Computed values

Within hybrid DFT (HSE06), wz-AlN:Mg,Ge with 8.33% Mg and 8.33% Ge as percentages of all cation sites (stress-free, one quasi-random Al40Mg4Ge4N48 cell) (remark: this method missed its lab check) is found to have a calculated band gap E$_{g}$ (counting any defect levels) of 4.43 eV.
Within hybrid DFT (HSE06), monoclinic (P21/c) HfO2 with Y on 6.25% of the cation sites, compensating vacancies on 1.56% of the O sites and uncompensated vacancies on 3.12% of the O sites (stress-free, one quasi-random Hf30Y2O61 cell) (remark: not checked against measurements) is found to have a calculated band gap E$_{g}$ (counting any defect levels) of 1.62 eV.
Pca2_1 Hf$_{0.5}$Zr$_{0.5}$O$_{2}$:(Al,Si) with 6.25% Al and 3.12% Si on the cation sublattice and 1.56% charge-compensating V_O on the O sublattice (stress-free, one quasi-random Zr15Hf14Al2SiO63 cell, uniform polarization reversal with the polar and spacer layers swapping roles) was studied in HSE06 on r²SCAN+rVV10 geometries (remark: the polar phase is strongly distorted), where its calculated band gap E$_{g}$ (at the transition state) equals 5.17 eV.
perovskite SrTiO3 with 2 Ga for Ti and 1 O vacancy in 4 formula units (lowest arrangement found, stress-free, space group Amm2) was studied in HSE06 on r²SCAN+rVV10 geometries (remark: not checked against measurements), where its calculated band gap E$_{g}$ equals 4.52 eV.
polar orthorhombic (Pca21) HfO2 with Ba on 3.12% of the cation sites and compensating vacancies on 1.56% of the O sites ((111) film at -2% biaxial strain, one quasi-random Hf31BaO63 cell, uniform polarization reversal with the polar and spacer layers swapping roles) was studied in HSE06 on r²SCAN+rVV10 geometries, where its calculated band gap E$_{g}$ (at the transition state) equals 5.72 eV.
the tetragonal (P42/nmc) phase of ZrO$_{2}$ doped with Zn on 6.25% of cation sites, with 3.12% of the O sites vacant for charge compensation (stress-free, one quasi-random Zr30Zn2O62 cell) was studied in DFT (r2SCAN) (remark: not checked against measurements), where its calculated band gap E$_{g}$ (counting any defect levels) equals 4.41 eV.
anatase TiO$_{2}$ co-doped with 2 Y and 1 W on Ti sites per 8 formula units (lowest arrangement found, stress-free, space group P1) was studied in HSE06 on r²SCAN+rVV10 geometries (remark: not checked against measurements; the anatase cell is partly reconstructed), where its calculated band gap E$_{g}$ equals 3.96 eV.
Within G0W0@PBEsol on r²SCAN+rVV10 geometries, perovskite BaTiO3 ((001) film clamped to the lattice of SrVO3, space group P4mm) (remark: not checked against measurements) is found to have a calculated band gap E$_{g}$ of 3.98 eV.
Pca21-phase ZrO$_{2}$ with Ge on 6.25% of cation sites, the Ge dopants taking adjacent cation planes normal to the polar phase's c axis in succession (stress-free, Zr30Ge2O64 cell) was studied in r²SCAN+rVV10 (remark: not checked against measurements), where its calculated band gap E$_{g}$ (counting any defect levels) equals 4.29 eV.
Within r²SCAN+rVV10, a parallel bilayer of CdI2-type CaCl2 on InSe in AbbA CaB stacking (sites lettered from the bottom, anions in capitals, strained to a common lattice) (remark: not checked against measurements) is found to have a calculated band gap E$_{g}$ of 1.96 eV.
Within HSE06 on r²SCAN+rVV10 geometries, the 4-formula-unit SrTiO$_{3}$ perovskite supercell with 1 Ba substituted for Sr ((110) film clamped to the lattice of SrRuO3, space group Pm) (remark: not checked against measurements; functionals give different space groups; for one orientation of the dopants) is found to have a calculated band gap E$_{g}$ of 3.47 eV.
Within HSE06 on r²SCAN+rVV10 geometries, the polar Pca2₁ phase of ZrO$_{2}$ with 3.12 cat.% Mg and compensating vacancies on 1.56% of O sites ((111) film at -2% biaxial strain, one quasi-random Zr31MgO63 cell, uniform polarization reversal through the tetragonal structure) is found to have a calculated band gap E$_{g}$ (at the transition state) of 5.29 eV.
Within HSE06 on r²SCAN+rVV10 geometries, Ca+Zr co-substituted GaN in the zinc blende structure (cation site fractions: Ca 16.7%, Zr 16.7%) (stress-free, one quasi-random Ga32Ca8Zr8N48 cell) (remark: this method missed its lab check) is found to have a calculated band gap E$_{g}$ (counting any defect levels) of 2.66 eV.
Within optB86b-vdW, a 3-layer stack of MoSi2N4 in AbBcBbA CaAbAaC AcCbCcA stacking (sites lettered from the bottom, anions in capitals) (remark: not checked against measurements) is found to have a calculated band gap E$_{g}$ of 1.55 eV.
Within HSE06 on r²SCAN+rVV10 geometries, an AbA BcB CaC AbA homostructure of 4 MoSe$_{2}$ monolayers (sites lettered from the bottom, anions in capitals) (remark: not checked against measurements) is found to have a calculated band gap E$_{g}$ of 1.54 eV.
Within HSE06 on r²SCAN+rVV10 geometries, polar orthorhombic (Pca21) HfO2 with Ce on 6.25% of the cation sites ((111) film at +1% biaxial strain, one quasi-random Hf30Ce2O64 cell, uniform polarization reversal with oxygen crossing the cation planes, through Pbcm) is found to have a calculated band gap E$_{g}$ (at the transition state) of 3.87 eV.